Calculated properties

amorphous HfO2 with 6.7 OH per nm², N atom (bonded to H, C and N) of intact adsorbed 1,2,4-triazole, coverage 0.84 per nm² by HSE06 ΔSCF on r2SCAN+rVV10 geometries (remark: not checked against measurements; one small patch, and a learned potential made the glass) → core-level N 1s binding-energy shift (relative to N bonded to H, C and N in gaseous triazole) -1.18 eV